r²SCAN run on TiGeSi (C2/c, No. 15), (001) slab, 4.3 Å thick film finished: WF = 3.76 eV
RPBE run on 1T-palladium ditelluride, (101̄0) slab, 14.2 Å thick film finished: WF = 4.69 eV
GGA-PBE run on SnTiS₂Se₂, two-dimensional crystal (remark: doubtful) finished: WF = 5.82 eV
GGA-PBEsol run on NiPtGeSi (Pmn2₁, No. 31), (100) slab, 3.5 Å thick film finished: WF = 4.86 eV